Relaxed structures from a DFT study of interstitial Mg at the threading mixed (a+c) dislocation in AlN (P63mc)

They can include metastable forms and reference structures, such as a clean host or a free molecule. Learned potentials proposed many of the starting structures, and made any amorphous part.

The defect in the dipole's cell (Al336MgN336, charge +2), relaxed in r2SCAN:
673
Lattice="18.421 -18.8895 1.8583 18.7425 18.8895 -2.6399 0 0 9.9566" pbc="T T T"
N 13.524 11.833 -1.659
N 22.904 11.656 -1.547
Al 27.475 7.257 -1.419
N 16.722 11.736 -1.438
N 19.85 11.686 -1.415
Al 25.935 9.867 -1.277
N 21.599 14.373 -1.274
N 15.473 14.484 -1.312
N 18.57 14.393 -1.232
Al 26.059 4.585 -1.054
Al 24.431 7.214 -1.087
Al 13.489 9.942 -1.144
Al 15.11 7.199 -0.995
Al 22.88 9.873 -1.002
Al 24.47 12.528 -1.022
N 20.415 17.099 -0.956
Al 18.262 7.207 -0.882
Al 21.368 7.2 -0.913
Al 16.664 9.904 -0.927
Al 19.798 9.884 -0.885
Al 15.161 12.636 -0.894
N 17.339 17.152 -0.918
Al 27.914 2.021 -0.752
Al 16.832 4.513 -0.801
Al 19.955 4.517 -0.774
Al 23.029 4.524 -0.849
Al 18.334 12.578 -0.774
Al 21.427 12.567 -0.816
Al 24.835 1.865 -0.681
Al 34.493 0.983 -0.615
Al 31.379 1.214 -0.63
Al 18.674 1.821 -0.587
Al 21.758 1.823 -0.613
Al 17.157 15.322 -0.558
Al 20.146 15.283 -0.555
Al 29.555 -0.566 -0.533
Al 26.589 -0.773 -0.428
N 31.922 4.733 -0.32
Al 18.954 18.019 -0.24
Al 28.265 -3.463 -0.148
Al 9.445 0.457 -0.072
Al 33.419 3.706 -0.083
N 7.098 4.418 -0.011
Al 6.56 0.784 0.059
Al 3.506 0.873 0.074
Al 13.176 -3.677 0.223
N 28.947 4.715 0.301
N 8.837 7.106 0.305
Al 5.435 3.542 0.393
Al 30.28 -6.096 0.511
N 10.377 4.274 0.48
N 27.42 7.28 0.461
N 10.411 9.933 0.468
N 8.725 -4.66 0.624
Al 8.624 3.435 0.604
Al 30.552 4.077 0.649
N 25.89 9.897 0.607
Al 11.766 -6.364 0.697
Al 7.194 6.209 0.702
N 11.965 7.12 0.659
N 7.176 -7.269 0.784
N 26.046 4.573 0.827
N 24.408 7.219 0.8
N 13.533 9.922 0.775
Al 28.998 6.466 0.876
N 15.13 7.186 0.918
N 22.849 9.893 0.89
N 24.412 12.57 0.865
Al 10.253 -9.008 0.965
Al 10.277 -3.861 0.987
N 32.691 -1.539 1.001
N 13.678 4.414 0.963
N 23.042 4.513 1.043
Al 10.361 6.122 1.045
N 18.271 7.205 1.021
N 21.364 7.202 0.982
Al 27.463 9.035 1.033
N 16.67 9.915 0.982
N 19.783 9.903 1.015
N 15.178 12.674 1.029
N 28.035 1.983 1.144
N 16.855 4.494 1.107
N 19.974 4.505 1.125
N 18.301 12.621 1.132
N 21.38 12.601 1.081
Al 8.747 -6.405 1.194
N 5.838 -4.572 1.165
Mg 30.218 -2.942 1.245
N 24.887 1.844 1.219
Al 11.932 8.961 1.206
N 29.701 -0.985 1.273
N 34.518 1.052 1.293
N 31.414 1.357 1.284
N 12.502 1.615 1.324
N 15.605 1.765 1.307
N 18.701 1.802 1.315
N 21.793 1.806 1.287
Al 25.973 6.363 1.301
N 20.053 15.325 1.343
N 16.982 15.36 1.338
Al 27.607 3.778 1.371
Al 13.556 6.253 1.422
Al 24.408 8.993 1.367
Al 13.571 11.696 1.391
Al 32.922 -3.24 1.465
N 7.802 -1.963 1.496
N 20.508 -0.903 1.516
N 23.579 -0.888 1.492
N 26.622 -0.769 1.466
Al 12.16 3.44 1.539
Al 22.925 6.309 1.54
Al 15.091 8.995 1.476
Al 22.921 11.654 1.543
N 4.741 -1.831 1.61
N 11.32 -1.328 1.625
N 14.348 -0.992 1.625
N 17.43 -0.915 1.556
Al 24.606 3.646 1.636
Al 16.719 6.305 1.601
Al 19.842 6.307 1.634
Al 18.235 8.999 1.593
Al 21.339 8.986 1.556
Al 16.73 11.693 1.627
N 22.322 -14.388 1.716
N 19.204 -14.342 1.735
Al 7.399 -3.744 1.725
N 19.223 -3.611 1.738
N 22.302 -3.612 1.71
N 28.322 -3.375 1.744
Al 34.348 -0.741 1.673
Al 15.321 3.581 1.714
Al 21.546 3.613 1.745
Al 19.851 11.676 1.666
N 18.883 18.054 1.654
N 25.386 -3.58 1.756
Al 31.301 -0.429 1.829
N 9.416 0.49 1.79
Al 18.45 3.612 1.77
N 33.374 3.77 1.79
Al 21.578 14.354 1.817
N 16.152 -14.276 1.893
N 20.928 -11.689 1.87
N 24.076 -11.738 1.93
N 19.424 -8.994 1.949
N 22.541 -9.024 1.925
N 17.835 -6.306 1.947
N 20.926 -6.317 1.859
N 24.046 -6.322 1.892
N 16.164 -3.631 1.851
N 6.567 0.825 1.948
Al 23.375 0.929 1.922
Al 26.504 1.047 1.87
Al 15.463 14.386 1.855
Al 18.521 14.377 1.868
Al 18.85 -17.975 1.968
N 17.832 -11.647 1.969
N 25.688 -9.031 2.049
Al 4.427 -3.64 1.987
Al 14.127 0.836 2.003
N 3.521 0.901 1.972
Al 17.194 0.899 1.982
Al 20.278 0.909 1.962
N 16.342 -8.974 2.118
N 27.198 -6.259 2.072
N 13.148 -3.755 2.089
Al 29.745 1.918 2.087
Al 33.054 1.994 2.061
Al 20.398 17.077 2.126
Al 20.735 -15.293 2.223
N 14.78 -11.589 2.232
N 14.775 -6.338 2.171
Al 19.002 -1.8 2.194
Al 22.076 -1.794 2.162
Al 25.154 -1.745 2.155
Al 28.158 -1.599 2.151
Al 11.176 0.526 2.173
Al 17.337 17.131 2.168
Al 17.667 -15.255 2.307
Al 15.94 -1.822 2.272
Al 9.493 -1.485 2.332
Al 6.36 -1.011 2.282
Al 3.271 -0.918 2.349
N 5.455 3.578 2.3
Al 22.471 -12.617 2.426
N 13.268 -8.965 2.436
Al 17.726 -4.504 2.439
Al 20.784 -4.507 2.359
Al 23.874 -4.499 2.372
Al 12.899 -1.965 2.387
N 30.387 3.707 2.413
Al 19.372 -12.579 2.452
Al 20.975 -9.904 2.505
Al 24.095 -9.934 2.55
Al 19.394 -7.2 2.511
Al 22.489 -7.216 2.478
N 30.466 -6.114 2.499
Al 27.016 -4.411 2.485
N 8.642 3.445 2.496
Al 16.32 -12.531 2.637
Al 17.896 -9.876 2.61
Al 25.623 -7.202 2.58
N 11.714 -6.336 2.576
Al 14.713 -4.547 2.641
N 7.223 6.229 2.611
N 11.73 -11.581 2.657
Al 27.239 -9.945 2.749
Al 16.34 -7.197 2.68
Al 8.201 1.6 2.652
Al 5.123 1.749 2.664
Al 2.046 1.808 2.675
N 10.203 -8.986 2.846
N 10.145 -3.652 2.759
Al 31.967 4.596 2.803
N 28.957 6.372 2.756
Al 14.844 -9.836 2.868
Al 28.787 -7.108 2.861
N 27.423 8.991 2.915
Al 13.318 -12.428 3.026
Al 13.295 -7.198 2.998
N 10.418 6.129 2.967
N 8.688 -6.353 3.073
Al 11.703 -4.546 3.092
Al 7.103 4.378 3.051
N 11.977 8.963 3.123
N 32.35 -3.431 3.162
N 27.535 3.67 3.248
N 25.932 6.314 3.187
Al 11.789 -9.83 3.253
N 13.585 6.246 3.333
N 24.374 8.97 3.255
N 13.569 11.773 3.306
Al 10.263 -7.235 3.44
Al 30.933 -4.6 3.449
N 12.141 3.453 3.431
N 22.892 6.282 3.434
Al 8.804 7.085 3.364
N 15.104 9.014 3.386
N 22.9 11.659 3.432
N 24.557 3.595 3.527
Al 29.065 4.656 3.454
N 16.714 6.3 3.506
N 19.819 6.294 3.533
N 18.229 9.008 3.495
N 21.319 8.983 3.451
Al 10.372 9.896 3.523
N 16.725 11.735 3.533
N 7.288 -3.656 3.591
N 34.268 -0.757 3.558
N 15.3 3.564 3.621
N 21.505 3.581 3.643
Al 10.416 4.295 3.563
Al 27.476 7.254 3.562
N 19.843 11.697 3.563
Al 8.843 -4.617 3.745
N 31.316 -0.545 3.687
N 18.419 3.589 3.674
Al 11.946 7.117 3.72
Al 25.936 9.866 3.702
N 21.575 14.378 3.709
N 15.366 14.482 3.717
N 23.331 0.885 3.824
N 26.448 0.96 3.774
N 18.498 14.417 3.763
N 18.864 -17.946 3.87
Al 7.222 -7.245 3.884
N 4.34 -3.591 3.878
N 14.1 0.802 3.898
N 17.16 0.866 3.881
N 20.239 0.875 3.863
N 29.588 1.361 3.853
N 33.031 2.035 3.947
Al 26.064 4.585 3.93
Al 24.432 7.214 3.892
Al 13.507 9.909 3.858
N 11.156 0.557 4.048
Al 13.655 4.45 4.025
Al 15.116 7.19 3.988
Al 22.879 9.875 3.977
Al 24.468 12.528 3.957
N 20.402 17.102 4.025
N 20.746 -15.267 4.125
N 18.968 -1.835 4.093
N 22.053 -1.83 4.063
N 25.155 -1.792 4.059
N 28.258 -1.691 4.055
Al 32.694 -1.593 4.106
Al 23.033 4.522 4.13
Al 18.264 7.206 4.097
Al 21.369 7.201 4.066
Al 16.669 9.902 4.056
Al 19.797 9.889 4.094
Al 15.168 12.616 4.114
N 17.32 17.153 4.063
N 17.663 -15.224 4.203
N 15.9 -1.862 4.167
N 9.434 -1.378 4.234
N 6.294 -0.956 4.184
N 3.203 -0.873 4.247
Al 27.891 2.027 4.231
Al 16.835 4.511 4.179
Al 19.957 4.516 4.204
Al 18.324 12.59 4.212
Al 21.422 12.57 4.165
N 19.365 -12.562 4.348
N 22.481 -12.594 4.328
Al 5.849 -4.592 4.266
N 17.686 -4.536 4.332
N 20.767 -4.531 4.258
N 23.896 -4.522 4.277
N 12.879 -2.021 4.265
Al 24.844 1.854 4.295
N 20.969 -9.897 4.404
N 19.369 -7.211 4.407
N 22.486 -7.222 4.381
N 27.115 -4.447 4.417
Al 34.519 1 4.387
Al 31.446 1.212 4.411
Al 12.504 1.679 4.396
Al 15.589 1.793 4.383
Al 18.677 1.819 4.391
Al 21.764 1.82 4.364
Al 17.014 15.334 4.447
Al 20.106 15.288 4.425
N 16.289 -12.519 4.525
N 17.869 -9.876 4.502
N 24.109 -9.926 4.456
N 25.648 -7.21 4.491
N 14.651 -4.587 4.524
Al 29.573 -0.496 4.453
N 8.147 1.665 4.543
Al 17.397 -17.024 4.601
N 16.293 -7.219 4.569
Al 7.75 -2.038 4.598
Al 17.415 -0.893 4.635
Al 20.49 -0.888 4.594
Al 23.569 -0.875 4.573
Al 26.638 -0.8 4.568
N 1.992 1.846 4.573
N 5.076 1.794 4.562
N 27.272 -9.953 4.664
Al 4.715 -1.862 4.691
Al 11.294 -1.207 4.723
Al 14.337 -0.95 4.702
N 31.84 4.651 4.661
Al 18.93 18.015 4.739
Al 19.248 -14.367 4.818
Al 22.348 -14.414 4.791
N 14.792 -9.868 4.755
N 28.846 -7.135 4.776
Al 19.215 -3.595 4.817
Al 22.299 -3.597 4.784
Al 25.422 -3.559 4.82
N 13.235 -12.52 4.906
Al 20.942 -11.698 4.949
N 13.235 -7.234 4.882
Al 20.918 -6.305 4.937
Al 16.165 -3.606 4.937
Al 9.446 0.457 4.906
Al 33.405 3.705 4.904
Al 16.209 -14.309 4.985
Al 24.07 -11.749 4.998
Al 19.433 -8.99 5.03
Al 22.534 -9.019 4.999
Al 17.84 -6.295 5.031
Al 24.031 -6.309 4.966
N 11.617 -4.629 4.959
Al 6.562 0.785 5.038
N 7.097 4.416 4.966
Al 17.864 -11.658 5.055
N 11.738 -9.874 5.134
Al 25.664 -9.033 5.115
Al 27.177 -6.263 5.132
Al 28.634 -3.475 5.05
Al 3.51 0.874 5.054
Al 16.364 -8.977 5.21
N 30.503 -4.324 5.168
Al 13.177 -3.678 5.202
Al 14.818 -11.631 5.335
N 10.204 -7.274 5.319
Al 14.795 -6.317 5.267
N 28.965 4.654 5.311
N 8.833 7.098 5.281
Al 5.434 3.541 5.372
N 27.429 7.261 5.439
N 10.399 9.906 5.438
Al 13.309 -8.976 5.533
N 10.377 4.273 5.458
Al 30.36 -6.236 5.62
N 8.722 -4.66 5.604
Al 8.624 3.435 5.582
N 11.966 7.119 5.638
N 25.894 9.889 5.585
Al 11.766 -6.365 5.676
Al 30.526 3.902 5.737
Al 7.191 6.205 5.68
Al 11.784 -11.609 5.759
N 7.174 -7.269 5.763
N 26.052 4.559 5.81
N 24.412 7.213 5.778
N 13.524 9.943 5.771
N 24.414 12.567 5.844
Al 10.254 -9.009 5.946
N 13.678 4.415 5.942
Al 29.004 6.425 5.858
N 15.129 7.193 5.899
N 22.852 9.891 5.868
Al 10.276 -3.862 5.967
N 32.662 -1.606 5.974
N 23.043 4.509 6.021
Al 10.36 6.121 6.024
N 18.271 7.206 6
N 21.366 7.201 5.96
Al 27.467 9.021 6.01
N 16.671 9.92 5.961
N 19.784 9.902 5.992
N 15.166 12.654 6.012
N 5.83 -4.571 6.145
N 27.948 1.947 6.104
N 16.855 4.496 6.086
N 19.974 4.505 6.103
N 18.297 12.615 6.112
N 21.38 12.599 6.061
Al 8.747 -6.406 6.173
Al 32.295 -3.432 6.191
N 24.872 1.827 6.194
Al 11.93 8.964 6.187
N 29.557 -0.562 6.326
N 34.504 1.028 6.289
N 31.445 1.332 6.282
N 12.502 1.615 6.303
N 15.605 1.766 6.286
N 18.699 1.802 6.293
N 21.788 1.804 6.265
Al 25.977 6.351 6.28
Al 24.41 8.989 6.345
N 20.041 15.323 6.32
N 16.942 15.351 6.336
Al 27.604 3.738 6.375
Al 13.556 6.255 6.401
Al 13.516 11.768 6.384
N 17.339 -16.995 6.497
N 7.799 -1.963 6.475
N 17.43 -0.916 6.534
N 20.509 -0.904 6.493
N 23.585 -0.895 6.471
N 26.636 -0.826 6.452
Al 12.16 3.441 6.517
Al 22.927 6.307 6.518
Al 15.083 9.012 6.454
Al 21.339 8.986 6.534
Al 22.921 11.652 6.522
N 4.735 -1.831 6.59
N 11.32 -1.328 6.604
N 14.349 -0.992 6.604
Al 24.605 3.636 6.612
Al 16.717 6.309 6.579
Al 19.841 6.307 6.612
Al 18.232 9.003 6.571
Al 16.714 11.707 6.609
Al 19.848 11.676 6.643
N 18.868 18.049 6.635
N 22.321 -14.388 6.694
N 19.202 -14.34 6.714
Al 7.393 -3.744 6.704
N 19.227 -3.612 6.715
N 22.313 -3.614 6.684
N 25.423 -3.588 6.717
Al 34.289 -0.798 6.654
Al 15.32 3.582 6.693
Al 18.449 3.612 6.748
Al 21.545 3.611 6.723
Al 15.296 14.438 6.715
N 20.925 -11.689 6.848
N 20.927 -6.318 6.837
N 16.165 -3.632 6.828
Al 31.311 -0.545 6.789
N 9.416 0.49 6.768
N 33.378 3.777 6.771
Al 18.49 14.38 6.823
Al 21.57 14.355 6.79
N 16.138 -14.278 6.872
N 24.074 -11.74 6.907
N 17.826 -11.649 6.946
N 19.421 -8.995 6.927
N 22.54 -9.024 6.902
N 17.834 -6.309 6.925
N 24.049 -6.326 6.871
N 28.596 -3.494 6.949
N 6.566 0.824 6.926
Al 20.275 0.908 6.94
Al 23.363 0.922 6.901
Al 26.462 1.004 6.855
Al 29.574 1.349 6.906
Al 18.86 -17.971 6.952
N 25.683 -9.039 7.024
N 27.199 -6.294 7.033
Al 4.413 -3.639 6.967
Al 14.126 0.836 6.982
N 3.519 0.9 6.951
Al 17.193 0.899 6.96
N 16.334 -8.983 7.098
N 14.773 -6.341 7.15
N 13.149 -3.756 7.067
Al 22.076 -1.798 7.138
Al 25.156 -1.762 7.137
Al 28.234 -1.63 7.12
Al 33.041 1.998 7.059
Al 17.31 17.117 7.124
Al 20.388 17.074 7.098
Al 20.734 -15.292 7.202
N 14.756 -11.617 7.216
Al 15.94 -1.823 7.25
Al 19.003 -1.801 7.171
Al 11.176 0.526 7.152
Al 17.664 -15.251 7.289
Al 20.787 -4.508 7.335
Al 23.882 -4.502 7.341
Al 9.492 -1.483 7.31
Al 6.356 -1.011 7.261
Al 3.262 -0.919 7.328
N 5.454 3.576 7.279
Al 19.369 -12.578 7.43
Al 22.469 -12.617 7.403
N 13.262 -8.973 7.415
Al 17.727 -4.506 7.417
Al 27.003 -4.451 7.424
Al 12.899 -1.966 7.365
Al 20.973 -9.904 7.483
Al 24.091 -9.938 7.527
Al 19.393 -7.201 7.49
Al 22.487 -7.217 7.457
N 30.39 -6.197 7.488
N 8.641 3.444 7.474
N 30.417 3.723 7.506
Al 16.313 -12.534 7.619
N 11.718 -11.596 7.634
Al 17.893 -9.878 7.589
Al 25.618 -7.214 7.558
N 11.713 -6.339 7.554
Al 14.713 -4.549 7.619
Al 8.2 1.599 7.631
Al 5.121 1.748 7.642
N 7.221 6.226 7.589
Al 27.232 -9.958 7.728
Al 16.338 -7.202 7.658
N 10.145 -3.654 7.739
Al 2.041 1.806 7.654
N 28.952 6.385 7.733
Al 14.834 -9.852 7.846
N 10.203 -8.992 7.826
Al 31.97 4.63 7.781
Al 28.76 -7.154 7.857
N 10.417 6.129 7.946
N 27.421 8.993 7.892
Al 13.285 -12.481 8.003
Al 13.293 -7.203 7.977
Al 30.311 -4.329 7.963
Al 7.102 4.377 8.03
N 8.689 -6.356 8.052
Al 11.704 -4.549 8.07
N 32.165 -3.482 8.053
N 11.966 8.969 8.103
Al 11.786 -9.845 8.234
N 27.525 3.663 8.24
N 25.93 6.315 8.166
N 24.374 8.97 8.233
N 13.582 6.249 8.311
Al 8.802 7.083 8.343
Al 10.264 -7.24 8.419
N 12.14 3.454 8.409
Al 29.06 4.651 8.396
N 22.89 6.283 8.412
N 15.092 9.029 8.363
N 21.32 8.98 8.429
N 34.228 -0.787 8.542
N 24.549 3.598 8.502
Al 10.417 4.295 8.541
N 16.71 6.304 8.483
N 19.818 6.294 8.511
N 18.226 9.009 8.474
Al 10.359 9.9 8.507
N 7.288 -3.658 8.569
N 15.298 3.566 8.599
N 21.501 3.582 8.621
Al 8.843 -4.619 8.722
N 31.3 -0.583 8.654
N 18.416 3.591 8.652
Al 11.944 7.122 8.697
N 20.234 0.877 8.841
N 23.323 0.889 8.804
N 26.429 0.977 8.759
N 29.534 1.265 8.792
N 18.86 -17.948 8.851
Al 7.223 -7.25 8.861
N 4.337 -3.593 8.855
N 14.099 0.803 8.876
N 17.158 0.867 8.859
N 33.007 2.035 8.94
N 22.034 -1.829 9.039
N 25.113 -1.795 9.041
N 28.153 -1.667 8.99
Al 32.638 -1.705 9.005
N 11.155 0.558 9.026
Al 13.653 4.453 9.002
N 20.745 -15.269 9.104
N 15.897 -1.861 9.145
N 18.96 -1.834 9.07
N 17.662 -15.228 9.182
Al 5.848 -4.593 9.243
N 20.744 -4.534 9.233
N 23.826 -4.531 9.245
N 12.878 -2.021 9.243
N 9.433 -1.377 9.211
N 6.292 -0.957 9.162
N 3.197 -0.874 9.226
N 19.365 -12.564 9.326
N 22.479 -12.597 9.305
N 17.679 -4.536 9.309
N 26.871 -4.518 9.309
N 20.966 -9.9 9.382
N 24.101 -9.934 9.434
N 19.364 -7.213 9.385
N 22.472 -7.23 9.359
Al 12.503 1.68 9.374
Al 15.587 1.794 9.36
N 16.294 -12.516 9.504
N 17.87 -9.875 9.48
N 16.293 -7.216 9.546
N 25.616 -7.234 9.471
N 14.649 -4.586 9.502
N 8.146 1.664 9.521
N 5.074 1.794 9.54
Al 17.384 -17.034 9.58
N 27.264 -9.961 9.645
Al 7.749 -2.038 9.575
Al 17.41 -0.891 9.613
Al 20.479 -0.885 9.572
Al 23.543 -0.87 9.552
N 1.987 1.844 9.552
N 14.796 -9.857 9.73
Al 4.712 -1.863 9.667
Al 11.293 -1.206 9.7
Al 14.335 -0.949 9.68
Al 19.247 -14.369 9.796
Al 22.347 -14.416 9.769
N 28.784 -7.158 9.771
N 29.986 -4.341 9.77
Al 19.203 -3.594 9.796
Al 22.264 -3.597 9.764
Al 25.315 -3.568 9.806
N 13.247 -12.492 9.877
Al 20.942 -11.7 9.927
N 13.235 -7.232 9.86
Al 20.911 -6.306 9.915
Al 24.011 -6.314 9.941
N 11.618 -4.629 9.937
Al 16.162 -3.605 9.915
Al 16.213 -14.307 9.964
Al 24.068 -11.753 9.977
Al 17.868 -11.657 10.034
Al 19.433 -8.991 10.009
Al 22.53 -9.024 9.977
Al 17.838 -6.293 10.009
N 11.739 -9.869 10.114
Al 25.655 -9.043 10.094
Al 27.123 -6.269 10.114
Al 16.367 -8.973 10.186
Al 14.795 -6.316 10.244
Al 14.824 -11.618 10.305
N 10.204 -7.273 10.297
Al 13.31 -8.974 10.509
Al 11.784 -11.608 10.731
N 17.326 -17.002 11.475
